Calculated properties

Eu3NbO7 (P-1); DFT-r2SCAN; mean electron mass: 47.00 electron masses
Co4Si (I4/m); DFT-r2SCAN; width of hyperbolic range: 0.00 eV; mean interband ε2 from 800 to 2500 nm: 34